Computed values

Q: What does PBE0@PBE give for a sheet of WSSe (space group P-3m1) (3 layers) (remark: doubtful)?
A: The electron affinity is 3.66 eV.